{"formula": "reaction HF + Si(OH)2(NH2)(N(SiH3)2) → SiF(OH)2(NH2) + SiH3(NHSiH3) in aqueous solution", "case": "non-ionized species at 1 mol·L⁻¹ in pure water, solvent not modeled explicitly", "xc": "ωB97M-V/SMD//B3LYP-D4", "remark": "checked against only a few measurements; the continuum hydrates HF too weakly", "ΔrG(25 °C) [kJ mol⁻¹]": -78.3, "electronic energy of reaction [kJ mol⁻¹]": -65.5}